crystal & symmetry & system & method & remark & result \\
\hline
(100)-oriented orthorhombic Mn1 Ta2 W1 surface & Pmma, no. 51 & film 8.9 angstroms in thickness & BEEF-vdW & doubtful: it includes the strain energy of another functional's geometry & surface energy γ 2.97 J/m2 \\
hexagonal Mg2 Pt1 Sn1 & P6_3/mmc, no. 194 & - & r²SCAN+SOC & - & N(E) within ~0.2 eV of EF 0.182 states/eV per atom \\